Simulation summary

Calculations on RhPdZnGa (P4mm) with r2SCAN+D3(BJ)-ATM yield a formation energy from the elements of -0.64 eV atom⁻¹.
Calculations on Mg2PbO4 (Fd-3m) with LDA (remark: doubtful: it includes the strain energy of another functional's geometry) yield a formation energy from the elements of -2.25 eV atom⁻¹.